DFT results

r²SCAN run on Zr₃TiVGe₃ in P-31m, Sb substitutional on Ge, 1 in 12 finished: density of electronic states g(E) within roughly 0.4 eV on either side of the Fermi level = 0.561 states/eV per atom
GGA-PBEsol run on Sr2Rh4NiSb3 in P-4m2, neutral Sb vacancy (4-fold site), 30-atom cell finished: density of electronic states g(E) within roughly 0.4 eV on either side of the Fermi level = 0.851 states/eV per atom, spin polarization around the Fermi energy = -5.08 %, total magnetic moment per cell = 1.107 μB, largest on-site spin moment = 0.332 μB